First-principles data

crystal & system & theory & remark & result \\
\hline
Si(100)-(2×1) surface with one NH2 and one H per dimer (all NH2 on the same side of the dimer row) & etch step (*Si)2(*SiH)Si(NH2) + HF(g) + H2O(g) → (*Si)2(*SiH)SiF + H2O(g) + NH3(g) (HF replacing NH2, with H2O as the proton's relay), 1.18 nm² surface cell & r²SCAN+rVV10 & this method missed its lab check on barriers & barrier height ΔE‡ above the adsorbed pre-reaction complex 0.53 eV; ΔE_TS vs. isolated reactants -0.91 eV; reverse barrier from the adsorbed products 0.69 eV; overall reaction barrier, taken as the greatest climb from any state to a later one on the energy profile including desorption 0.76 eV \\
amorphous SiO2 slab terminated by 4.1 F per nm² & reaction RuO4 → RuO4* (with its Ru=O added across a bond of the surface's Si, which opens), 1.45 nm² supercell & rev-vdW-DF2//r²SCAN+rVV10 & r2SCAN+rVV10 missed its lab check on barriers; a higher saddle may lie on the way; an unconfirmed saddle; one patch of a glass that a learned potential made; the slab has a lower form & barrier height measured from the adsorbed state 1.01 eV; saddle-point energy relative to the isolated reactants 0.61 eV \\